*MoO(NH)Cl2 + *H → *MoO(NH)Cl + *HCl over Mo/N-terminated β-phase Mo2N(001); rev-vdW-DF2 (remark: this method puts whole depositions too far uphill); surface reaction energy ΔE, each adsorbate in its own cell 2.31 eV